Calculated properties

Task: estimate the MS0 result for the neutral Zr vacancy in ScHf₂ZrN₄ (#10) (32 atoms per supercell).
Answer: density of states within about 0.4 eV of the Fermi energy 0.224 states/eV per atom

Q: What does HSE06 give for LaLu3Cr4C2Si4 (Amm2)?
A: The density of states within about 0.4 eV of the Fermi energy is 0.371 states/eV per atom and the E_mix (ref. La₂Cr₂CSi₂ and Lu₂Cr₂CSi₂, both I4/mmm) is 28.60 meV per atom.

Q: What does PBEsol give for Na replacing W in WAlO₄ (#65) (substitution level 1/4)?
A: The density of states within about 0.4 eV of the Fermi energy is 0.159 states/eV per atom.

Q: What does HSE06 give for the neutral Ni vacancy (site 4 of 7) in V₂Ni₁₃ (#2) (30 atoms per supercell)?
A: The density of states within about 0.4 eV of the Fermi energy is 0.693 states/eV per atom.

Task: estimate the HISS result for the neutral Rh vacancy (11-fold site) in Rh₃Ga₄ (#166) (28 atoms per supercell).
Answer: density of states within about 0.4 eV of the Fermi energy 0.285 states/eV per atom

Q: What does HSE06 give for W replacing Ti (site 2 of 2) in Ti₃SnC (#12) (substitution level 1/18)?
A: The density of states within about 0.4 eV of the Fermi energy is 0.537 states/eV per atom.

Task: estimate the HSE06+D3(BJ) result for a neutral Hf vacancy (site 2 of 3) in Hf3ZrSe7Te (P3m1) (36-atom cell).
Answer: density of states within about 0.4 eV of the Fermi energy 0.207 states/eV per atom

Q: What does HISS give for ScTi₇Ni₄ (#74) (middle pair)?
A: The density of states within about 0.4 eV of the Fermi energy is 0.524 states/eV per atom.

Q: What does HSE06 give for MnFeCo₃Ni₂Pd (#2)?
A: The density of states within about 0.4 eV of the Fermi energy is 0.233 states/eV per atom, the spin polarisation near the Fermi level is -15.33 % and the largest atomic spin magnetic moment is 3.906 μ_B.

Q: What does r²SCAN give for Sn substituting for Al in TiMnFeAl (F-43m) (1 in 8) (remark: doubtful)?
A: The density of states within about 0.4 eV of the Fermi energy is 0.557 states/eV per atom, the spin polarisation near the Fermi level is -11.43 %, the total spin moment ms of the cell is 33.58 μ_B and the largest atomic spin magnetic moment is 3.398 μ_B.

Q: What does HSE06 give for Na replacing Sr in SrFeB (#129) (substitution level 1/8)?
A: The density of states within about 0.4 eV of the Fermi energy is 0.362 states/eV per atom, the spin polarisation near the Fermi level is -2.09 %, the total spin moment ms of the cell is 11.42 μ_B and the largest atomic spin magnetic moment is 1.633 μ_B.

Q: What does HSE06 give for a neutral Ni-on-Cu antisite (next to 4 Al and 8 Cu) in NiCu₅Al₂ (#123) (32 atoms per supercell)?
A: The density of states within about 0.4 eV of the Fermi energy is 0.286 states/eV per atom.

Task: estimate the r²SCAN result for Si replacing Ge in Hf₄GeC₂Bi (#187) (substitution level 1/4).
Answer: density of states within about 0.4 eV of the Fermi energy 0.401 states/eV per atom

Task: estimate the HSE06 result for a neutral Ge vacancy in WMoGeSi3 (P4/mmm) (48-atom cell).
Answer: density of states within about 0.4 eV of the Fermi energy 0.220 states/eV per atom

Q: What does BLYP give for LaAgZn2 (Pnma)?
A: The density of states within about 0.4 eV of the Fermi energy is 0.705 states/eV per atom.

Q: What does HSE06 give for a neutral Y-on-Cu antisite (12-fold site) in YCu3Al2 (Cmmm) (36-atom cell)?
A: The density of states within about 0.4 eV of the Fermi energy is 0.314 states/eV per atom.